Simulation summary

r²SCAN predicts that Ca2 Li1 N1 S1 in P4/mmm has an in-plane electron effective mass m*ab of 0.49 m_0 and an electron effective mass along the c axis of 0.40 m_0. r2SCAN+U+rVV10 gives Cl7 Te1 Ti3 in P3m1 an in-plane electron effective mass m*ab of 3.9 m_0 and an electron effective mass along the c axis of 30 m_0.